InHgAsS3 in Cc, no. 9, +1.5% biaxial strain parallel to (001), zero out-of-plane strain by GGA-PBE → hole mass (harmonic mean over directions) 0.656 m_e, energy relative to the unstrained cell 1.237 meV/atom, mean in-plane stress, positive in tension 0.580 GPa
HfTi3Si4 in Pm, no. 6, shear strain of +2.25% between the [100] and [010] directions by DFT-LDA → density of states within about 0.4 eV of the Fermi level 0.372 states/eV per atom, energy relative to the unstrained cell 3.869 meV/atom, shear stress 3.721 GPa
GaAl3As4 in P2/m, no. 10, +1% (100) biaxial strain by PBE+D3 → density of states within about 0.2 eV of the Fermi level 0.303 states/eV per atom
InGa2AlO6 in Cm, -3% uniaxial strain along [100] by GGA-PBE → computed smallest direct gap 2.139 eV
HfSiN2 in P-6m2, no. 187 by PET-OMat-S (machine-learned potential) → volume 10 Å³ per atom
BaCaSb4O12 in P-31m, no. 162, -0.8% (0001) biaxial strain by MACE-MPA-0+D3(BJ) (machine-learned potential) → energy relative to the unstrained cell 1.696 meV/atom, mean in-plane stress, positive in tension -2.315 GPa
Ba3Al2TiO8 in Cm, no. 8, -1% (001) biaxial strain by r2SCAN meta-GGA → computed smallest direct gap 2.760 eV
MnAg in Pm-3m, no. 221, at the lattice parameters of CdAg by RPBE → bulk modulus 32 GPa
Fe2Pt3Ni3 in P4mm, no. 99 by EAM (force field) → shear modulus (Hill average) 53.02 GPa, Young's modulus (Hill average) 145.3 GPa, elastic constant C11 265.2 GPa, elastic constant C12 154.6 GPa, elastic constant C13 175.0 GPa, elastic constant C33 183.7 GPa
SnSiC2 in P3m1, no. 156 by GLLB-SC → hole mass (harmonic mean over directions) 0.451 m_e
CrTiCN in Pm by r2SCAN meta-GGA (remark: doubtful: two programs disagree under PBEsol) → density of states within about 0.4 eV of the Fermi level 0.171 states/eV per atom
rock-salt indium(II) telluride, -1% (001) biaxial strain by DFT-LDA (remark: without LO-TO splitting) → highest zone-center phonon frequency 104 cm⁻¹